r2SCAN on r2SCAN+rVV10 geometries run on uncovered (0001) face of ruthenium, intact adsorbed RuO4, coverage 0.99 per nm² (remark: partly dissociated, with a bond stretched by over 18%; at best metastable, as a reacted form is lower) finished: work function of the adsorbate-covered surface = 5.51 eV